DFT results

SevenNet-l3i5 (machine-learned potential) predicts that hexagonal Mg4Nb2O9 (No. 176) has a bulk elastic modulus of 118 GPa. DFT (LDA) predicts that VO2 (Pa-3) has a net magnetic moment μ of 0.33 μ_B/atom. r2SCAN+D3(BJ) predicts that C4HN5 (P21/c) (+1.6% biaxial strain in the (010) plane) has a d_max from N to its first coordination shell of 1.339 Å. optB86b-vdW gives tetragonal LuCuP2 (No. 129) a density of electronic states g(E) within roughly 0.2 eV on either side of the Fermi level of 0.232 states/eV per atom. r2SCAN+D3(BJ) gives Sr2CdGeN (P21/m) (-2% biaxial strain in the (001) plane) a calculated E_gap of 0.00 eV. DFT-r2SCAN gives trigonal RuCoAg2Al6 (No. 156) (-1.2% biaxial strain in the (10-10) plane) a density of electronic states g(E) within roughly 0.2 eV on either side of the Fermi level of 0.337 states/eV per atom, a strain energy per atom of 3.669 meV/atom and a direction-averaged in-plane stress σ_ip (positive for tension) of -3.122 GPa. DFT-PBEsol gives monoclinic WAg2Ni2 (No. 12) a calculated E_gap of 0.00 eV. DFT-r2SCAN predicts that orthorhombic BeCu2SnSe4 (No. 39) has a density of electronic states g(E) within roughly 0.4 eV on either side of the Fermi level of 0.239 states/eV per atom and a relative energy E_rel (reference: I-4 ordering) of 71.57 meV/atom. DFT-r2SCAN predicts that γ-nickel(II) orthosilicate (+3% biaxial strain in the (001) plane) (remark: doubtful) has a strain energy per atom of 18.84 meV/atom. CHGNet 0.3.0 (machine-learned potential) predicts that delafossite silver gallate (No. 166) (+1.6% uniaxial strain along [0001]) has a strain energy per atom of 2.514 meV/atom and an axial stress under uniaxial loading (tensile positive) of 4.161 GPa. r2SCAN+rVV10 gives orthorhombic NiCo2Cu2Al (No. 44) (on the lattice of IrCo2Cu2Al) a net magnetic moment μ of 0.64 μ_B/atom. SCAN+rVV10 gives orthorhombic MgCd2Zn3Te6 (No. 25) a hole eff. mass (directional harmonic avg.) of 0.267 m_0. rev-vdW-DF2+U predicts that tetragonal Cs2CrClBr5 (No. 107) (+2.4% biaxial strain in the (001) plane, other dimensions held) has a net magnetic moment μ of 0.30 μ_B/atom. DFT-r2SCAN predicts that orthorhombic Hf4Ga3Al (No. 25) has a density of electronic states g(E) within roughly 0.2 eV on either side of the Fermi level of 0.500 states/eV per atom, a Voigt–Reuss–Hill shear modulus of 73.79 GPa, a VRH-averaged elastic modulus E of 185.8 GPa, a Poisson's ratio (Voigt–Reuss–Hill average) of 0.259, a polycrystalline longitudinal sound velocity of 4.631 km/s and a polycrystalline transverse sound velocity of 2.642 km/s. MACE-MPA-0 (machine-learned potential) predicts that IrCoPbO6 (P-31m) has a Voigt–Reuss–Hill shear modulus of 32.69 GPa, a VRH-averaged elastic modulus E of 82.83 GPa, a Γ-point frequency of the computational cell's topmost phonon branch of 558.0 cm^-1, a relative energy E_rel (reference: P312 ordering) of 57.82 meV/atom, a Poisson's ratio (Voigt–Reuss–Hill average) of 0.267 and a polycrystalline longitudinal sound velocity of 3.520 km/s. RPA@PBEsol gives cubic ZrRuCoGa (No. 216) (remark: doubtful: it includes the strain energy of another functional's geometry) a ΔH_f of -0.53 eV per atom. PET-MAD-S 1.6 (machine-learned potential) gives monoclinic Ti3Si5Ge (No. 5) a Voigt–Reuss–Hill shear modulus of 105.2 GPa, a VRH-averaged elastic modulus E of 248.3 GPa, a Poisson's ratio (Voigt–Reuss–Hill average) of 0.180, a polycrystalline longitudinal sound velocity of 7.619 km/s, a polycrystalline transverse sound velocity of 4.759 km/s and a Debye temperature from elastic constants of 645.1 K. WC gives hexagonal K6AsBi (No. 187) (+0.5% biaxial strain in the (10-10) plane) (remark: doubtful: the gap is so narrow that the bands may be crossed or inverted) a calculated E_gap of 0.10 eV. DFT-PBEsol predicts that monoclinic BaSrGeS4 (No. 11) has an electron effective mass of 0.71 m_0. v2-sregTM predicts that cubic Fe6In2N (No. 225) has a net magnetic moment μ of 1.30 μ_B/atom. r2SCAN+rVV10 gives an atomically thin sheet of ZrSnS2Se2 (+0.5% biaxial strain in its plane) (remark: doubtful) an ionisation energy of 6.48 eV. PBEsol+SOC gives cubic Mn3As (No. 223) a net magnetic moment μ of 0.84 μ_B/atom. DFT-PBEsol predicts that monoclinic Zr2NiS4 (No. 8) has an average volume per atom of 18.6 Å3/atom. DFT-r2SCAN predicts that tetragonal RbMg4Sb3 (No. 123) (+0.5% uniaxial strain along [001]) has a hole eff. mass (directional harmonic avg.) of 0.566 m_0, a strain energy per atom of 0.080 meV/atom and an axial stress under uniaxial loading (tensile positive) of 0.161 GPa.